As measured, MgSiN2 (Pna21) has a density of 3140 kg/m³, or 3.14 g/cm³ (ceramic, 300 K). According to r2SCAN meta-GGA, chalcopyrite MgSiN<sub>2</sub> has a density of 3.16 g/cm3 and a cohesive energy of 5.33 eV per atom.
According to r2SCAN+rVV10, Mo2 Re1 (P-3m1) has a density of 13.74 g/cm3, an energy relative to competing phases of 44 meV atom⁻¹, a cohesive energy of 6.63 eV per atom and a density of states at the Fermi level of 0.82 per eV per atom.
At the r2SCAN meta-GGA level, B8 O3 Sc7 (R-3m) shows a density of 4.01 g/cm3, an energy relative to competing phases of 10 meV atom⁻¹, a cohesive energy of 6.49 eV per atom and a density of states at the Fermi level of 0.27 per eV per atom.
According to r2SCAN meta-GGA, Fe1 Rh1 Ru4 Sc4 (P4/m) has a density of 7.88 g/cm3, an energy relative to competing phases of 41 meV atom⁻¹, a cohesive energy of 5.68 eV per atom and a density of states at the Fermi level of 0.50 per eV per atom.
At the r2SCAN meta-GGA level, Ce1 Hf7 O16 (P-1) shows a density of 9.55 g/cm3, an energy relative to competing phases of 33 meV atom⁻¹ and a cohesive energy of 7.67 eV per atom.
At the r2SCAN meta-GGA level, Zr6Bi2P (P-62m) shows a density of 8.31 g/cm3, an energy relative to competing phases of -14 meV atom⁻¹, a cohesive energy of 5.37 eV per atom and a density of states at the Fermi level of 0.71 per eV per atom.
At the r2SCAN+rVV10 level, CdGeTe2 (Pnma) shows a density of 5.78 g/cm3, an energy relative to competing phases of 91 meV atom⁻¹ and a cohesive energy of 2.80 eV per atom.
At the GGA-PBEsol level, ZrTi2GeN (Cmcm) shows a density of 6.39 g/cm3, an energy relative to competing phases of 52 meV atom⁻¹ and a density of states at the Fermi level of 0.40 per eV per atom.
According to r2SCAN meta-GGA, Ir1 Os1 Re6 (P-6m2) has a density of 21.47 g/cm3, an energy relative to competing phases of 6 meV atom⁻¹, a cohesive energy of 7.71 eV per atom and a density of states at the Fermi level of 0.65 per eV per atom.
In experiments on Na2SO3 (P-3), the density is 2.633 g/cm³ (288 K). According to optB86b-vdW, Na2SO3 (P-3) has a density of 2.65 g/cm3 and an energy relative to competing phases of 30 meV atom⁻¹.
At the r2SCAN+U level, Ir1 O6 Rh1 W1 (P321) shows a density of 9.92 g/cm3 and an energy relative to competing phases of 74 meV atom⁻¹.
According to r2SCAN meta-GGA, Cu1 Hf2 Re1 (Fm-3m) has a density of 14.68 g/cm3, an energy relative to competing phases of 10 meV atom⁻¹, a cohesive energy of 6.34 eV per atom and a density of states at the Fermi level of 0.59 per eV per atom.
At the r2SCAN+rVV10 level, Tl4BaSe7 (P4/mbm) shows a density of 7.56 g/cm3, an energy relative to competing phases of 23 meV atom⁻¹ and a cohesive energy of 3.19 eV per atom.
At the r2SCAN meta-GGA level, AgHg3Ti3NbO12 (R-3) shows a density of 8.04 g/cm3, an energy relative to competing phases of 61 meV atom⁻¹ and a cohesive energy of 5.02 eV per atom.
According to r2SCAN meta-GGA, Ag4 Cd1 P12 (Pbcn) has a density of 4.59 g/cm3, an energy relative to competing phases of 11 meV atom⁻¹ and a cohesive energy of 3.20 eV per atom.
According to r2SCAN meta-GGA, Lu2W3O12 (Pm) has a density of 4.60 g/cm3, an energy relative to competing phases of 63 meV atom⁻¹ and a cohesive energy of 6.69 eV per atom.